{"formula": "tetragonal As4BeCdSi2", "sg": "I-4, No. 82", "case": "at 600 K", "xc": "r²SCAN", "cubic anharmonic force as a percentage of the harmonic force at classical thermal displacements": 22, "Γ_4ph as a percentage of Γ_total for heat-carrying phonons": 17, "coherences' conductivity κ_C as a percentage of total lattice thermal conductivity": 1}
{"formula": "monoclinic Ba2S7Si2Zn", "sg": "C2/c, No. 15", "case": "at 300 K", "xc": "r²SCAN+rVV10", "cubic anharmonic force as a percentage of the harmonic force at classical thermal displacements": 18, "Γ_4ph as a percentage of Γ_total for heat-carrying phonons": 6, "coherences' conductivity κ_C as a percentage of total lattice thermal conductivity": 8}